Computed values

CuAlSnSe4 [I-4]; HSEsol; formation energy: -0.63 eV/atom
MnNa₆Te₄ [P6₃mc]; r2SCAN; formation energy: -1.04 eV/atom